DFT results

Q: What does r2SCAN meta-GGA give for the Rh5Si4 (110) surface (space group #11)?
A: The WF is 4.63 eV.

Q: What does r2SCAN meta-GGA give for the Li2PdAl (111) surface (space group #131)?
A: The WF is 3.36 eV.

Q: What does DFT (PBEsol) give for the (211) surface of RbWO3 (space group Pm-3m)?
A: The WF is 2.81 eV.

Q: What does r2SCAN meta-GGA give for the Zr3C2As2 (0001) surface (space group #194)?
A: The WF is 5.09 eV.

Q: What does r2SCAN meta-GGA give for the Th3UC4 (201) surface (space group #65)?
A: The WF is 2.54 eV.

Task: estimate the r2SCAN meta-GGA result for the PdBi3 (100) surface (space group #204).
Answer: WF 4.23 eV

Q: What does r2SCAN meta-GGA give for the Lu3Ag2Zn2 (001) surface (space group #139)?
A: The WF is 4.15 eV.

Q: What does r2SCAN meta-GGA give for the (10-10) surface of LaIr2Al9 (space group P6/mmm)?
A: The WF is 3.76 eV.

Task: estimate the r2SCAN meta-GGA result for the (0001) surface of PaGa3 (space group P63/mmc).
Answer: WF 3.69 eV

Q: What does r²SCAN+rVV10 give for the KLa2Te3 (001) surface (space group #71)?
A: The WF is 2.60 eV.

Task: estimate the r2SCAN meta-GGA result for the NiGeTe (210) surface (space group #198) (no spin).
Answer: WF 4.66 eV

Q: What does r2SCAN meta-GGA give for the (103) surface of α-ThSi2-type LaSi2 (space group I41/amd)?
A: The WF is 4.03 eV.

Q: What does r2SCAN meta-GGA give for the (150) surface of Hf2Cu2Ga3 (space group Cmcm)?
A: The WF is 4.40 eV.

Q: What does DFT (PBEsol) give for the (0001) surface of Hf5Ir3B (space group P63/mcm)?
A: The WF is 3.64 eV.

Q: What does r2SCAN meta-GGA give for the trinickel boride (011) surface (space group #62) (no spin)?
A: The WF is 4.80 eV.

Task: estimate the r2SCAN meta-GGA result for the Zr2Se (100) surface (space group #58).
Answer: WF 3.83 eV